First-principles data

CaPb<sub>2</sub>Br<sub>2</sub>Cl<sub>4</sub> (Cm) | r2SCAN50 (remark: doubtful: it includes the strain energy of another functional's geometry) | ΔH<sub>mix</sub> relative to CaPb<sub>2</sub>Br<sub>6</sub> (C2/m) and CaPb<sub>2</sub>Cl<sub>6</sub> (C2/m): -0.163 meV/atom
CaPb<sub>2</sub>BrCl<sub>5</sub> (Cm) | LDA (remark: doubtful: it includes the strain energy of another functional's geometry) | ΔH<sub>mix</sub> relative to CaPb<sub>2</sub>Br<sub>6</sub> (C2/m) and CaPb<sub>2</sub>Cl<sub>6</sub> (C2/m): 2.166 meV/atom